DFT results

Sc6SeS5 (C2/m), O substituting for S (site 2 of 3), 1 in 20 | DFT-HSE06 (remark: doubtful: the cell isn't fully relaxed) | density of states N(E) averaged over approximately EF ± 0.4 eV: 0.238 states/eV per atom
PtSrBa3 (R-3m) | vdW-DF-C09 | density of states N(E) averaged over approximately EF ± 0.4 eV: 0.636 states/eV per atom
TiNb4C4 (I4/m) | HISS+SOC | density of states N(E) averaged over approximately EF ± 0.4 eV: 0.271 states/eV per atom
Hf3Pd4 (R-3), neutral O interstitial, 28-atom cell | DFT-HSE06 | density of states N(E) averaged over approximately EF ± 0.4 eV: 0.443 states/eV per atom
TaHfC2 (P3m1), Zr_Hf defect (site 1 of 3), site fraction 1/9 | DFT-r2SCAN | density of states N(E) averaged over approximately EF ± 0.4 eV: 0.232 states/eV per atom
Zr12In3Ga (P4/mmm) | DFT-r2SCAN | density of states N(E) averaged over approximately EF ± 0.4 eV: 0.866 states/eV per atom
GaNbTiC (P-6m2), Hf_Nb defect, site fraction 1/8 | DFT-PBEsol | density of states N(E) averaged over approximately EF ± 0.4 eV: 0.325 states/eV per atom
NbTa4Ti3C4 (P3m1), Hf_Nb defect, site fraction 1/4 | r2SCAN+SOC | density of states N(E) averaged over approximately EF ± 0.4 eV: 0.617 states/eV per atom
CrTiMn2Te6 (R3), Bi_Mn defect (next to 6 Te and 1 Ti), site fraction 1/8 | DFT-HSE06 | density of states N(E) averaged over approximately EF ± 0.4 eV: 0.359 states/eV per atom | near-EF spin polarization: 3.02 % | total spin magnetic moment of the cell: 6.725 Bohr magnetons | maximum local spin moment: 4.532 Bohr magnetons
TaNiGa (P31m), Ge substituting for Ga, 1 in 9 | DFT-HSE06 | density of states N(E) averaged over approximately EF ± 0.4 eV: 0.359 states/eV per atom
Bi2VZr3Hf3 (P31m) | DFT-HSE06 (remark: doubtful: the average over energy may be far from the value at the Fermi level itself, and can even change the other way) | density of states N(E) averaged over approximately EF ± 0.4 eV: 0.597 states/eV per atom
Zr8Zn3CdO2 (P1) | HSE12s | density of states N(E) averaged over approximately EF ± 0.4 eV: 0.573 states/eV per atom | energy relative to the composition-weighted average of Zr4Zn2O and Zr4Cd2O in their C2/m forms: 10.01 meV atom⁻¹